Computed values

Pca2_1 ZrO₂ (001) slab in vacuum (6 cation layers), polarization along the c axis, (1×2) surface cell, 1 O²⁻ added to the positive side and 1 removed from the negative side per 53 Å² by r²SCAN+rVV10 (remark: not checked against measurements) -> change from the bulk in the spacing between cation layers 1 and 2 (counted from the polarization's positive face) 1.2 %, change from the bulk in the spacing between cation layers 2 and 3 (counted from the polarization's positive face) -1.1 %, change from the bulk in the spacing between cation layers 3 and 4 (counted from the polarization's positive face) -1.2 %, change from the bulk in the spacing between cation layers 4 and 5 (counted from the polarization's positive face) 0.6 %, change from the bulk in the spacing between cation layers 5 and 6 (counted from the polarization's positive face) 0.9 %
Pca2_1 HfO₂ (111) slab in vacuum (5 cation layers), P ∥ c, 2 × (O → NH) per face, 45 Å² cell by r²SCAN+rVV10 (remark: not checked against measurements) -> change from the bulk in the spacing between cation layers 1 and 2 (counted from the polarization's positive face) 0.3 %, change from the bulk in the spacing between cation layers 2 and 3 (counted from the polarization's positive face) 0.5 %, change from the bulk in the spacing between cation layers 3 and 4 (counted from the polarization's positive face) -0.5 %, change from the bulk in the spacing between cation layers 4 and 5 (counted from the polarization's positive face) -0.2 %
T-phase (P42/nmc) Hf₀.₅Zr₀.₅O₂ (001) film with 2 layers of metal ions and vacuum on both sides, indexed on a 3.6 × 3.6 × 5.2 Å cell, Hf and Zr in alternate planes, in-plane lattice relaxed, with areas as cut, bare, held to its symmetry by r²SCAN+rVV10 (remark: this method missed its lab check; keeps its phase only while its symmetry is held) -> change from the bulk in the spacing between cation layers 1 and 2 (counted from the surface, mean of both faces) -7.3 %